Simulation summary

Formula, Symmetry, Method, Bulk modulus B0 [GPa]
ordered Mg0.8Cd0.2S, P3m1, r2SCAN, 60
Rb11Ag3O5, C2/m, r²SCAN+rVV10, 27
Mg2ZnN2, P3m1, r2SCAN, 94
Ca2V2O7, C2/m, r²SCAN+U, 79
GdV2O4, Fddd, r²SCAN+U, 174
YC, C2/m, r2SCAN, 54
Y4Al2O, I4/mmm, r2SCAN, 71
ZnGaBO4, R3, r2SCAN, 175